DFT results

Th2Mn3Al (11-20) (R-3m) was studied in r2SCAN, where its surface energy equals 1.49 J/m2.
Within r2SCAN, Rb2SrBeH6 (P3) is found to have a V/N of 17.1 A^3/atom.
L12 VPt3 (111) was studied in r2SCAN, where its E_vac − E_F equals 5.15 eV.
ordered Sr0.5Ca1.5NiIrO6 (Pnn2) was studied in r2SCAN, where its energy gain of noncollinear order over the lowest collinear state equals 0.0 meV per magnetic atom, its energy gain of noncollinear order at fixed geometry equals 0.0 meV per magnetic atom, its stabilisation energy of non-coplanar magnetic order with respect to the lowest-energy planar or collinear order equals 0.0 meV per magnetic atom, its stabilisation energy of the lowest-energy order found (collinear or non-collinear) with respect to the candidate's own magnetic order equals 0.0 meV per magnetic atom, its net magnetic moment per magnetic atom with unconstrained spin directions equals 0.00 Bohr magnetons and its net magnetization after relaxing the spin orientations equals 0.00 T.
Within r2SCAN, the (100) surface of CaPdF4 (I4/mcm) is found to have an IP of 6.94 eV.
ordered Mg0.5Hg0.5S (Pna2_1) was studied in r²SCAN+rVV10, where its D_calc equals 5.01 g/cm3, its energy relative to the most stable decomposition products equals 55 meV/atom and its cohesive energy equals 3.09 eV per atom.
The (0001) surface of Be7B2C3 (P63mc) was studied in r2SCAN (remark: may be polar), where its surface energy equals 1.53 J/m2.
Within r²SCAN+U, Mn3F8 (P2_1/c) is found to have a V/N of 13.4 A^3/atom.
Within r²SCAN+U, Li10MnFe6(AsO4)(PO4)7 (P1) is found to have a bulk modulus K of 89 GPa.
Mo3BN5 (P1) was studied in r2SCAN, where its V/N equals 11.7 A^3/atom.
Zn2GaSbN4 (Pna2_1) was studied in r²SCAN+rVV10, where its D_calc equals 6.36 g/cm3, its energy relative to the most stable decomposition products equals 3 meV/atom and its cohesive energy equals 3.77 eV per atom.
CuB2O4 (Pc) was studied in r²SCAN+U, where its net spin moment equals 0.00 Bohr magnetons per atom.
Within r2SCAN, Ca3Hf2Ge (Pm) (remark: the magnetic order is undecided) is found to have a net spin moment of 0.06 Bohr magnetons per atom.
Mn5Fe5Si6 (010) (Amm2) was studied in r2SCAN, where its surface energy equals 2.07 J/m2.
Cr2VTe3 (11-20) (P6_3/mcm) was studied in r²SCAN+rVV10, where its E_vac − E_F equals 4.79 eV.
AsS2 (P2_1) was studied in HSE06, where its computed minimum vertical gap between the valence and conduction bands equals 2.06 eV.